Calculated properties

| compound | symmetry | functional | heat of formation [eV atom⁻¹] |
|---|---|---|---|
| monoclinic GeS<sub>2</sub>Se<sub>2</sub>Sn | Pm | PBE+D3(BJ) | -0.32 |
| TiZrSe2Te2 | Pm | PBE+D3(BJ) | -1.00 |